In7Te10 in R32, No. 155, bismuth substitutional on indium (site 3 of 3), substitution level 1/14
functional: r2SCAN+rVV10+SOC
remark: doubtful: it includes the strain energy of another functional's geometry
substitution energy: 1.30 eV

V3B2 in P4/mbm, No. 127, germanium substitutional on vanadium (12-fold site), substitution level 1/18
functional: r2SCAN meta-GGA
substitution energy: 1.32 eV

RuAl2 in Fddd, Bi substituting for Al, 1 in 16
functional: rev-vdW-DF2
remark: doubtful: it includes the strain energy of another functional's geometry
substitution energy: 3.97 eV

MoTiSi in P31m, No. 157, niobium substitutional on titanium, substitution level 1/9
functional: r2SCAN meta-GGA
substitution energy: 0.09 eV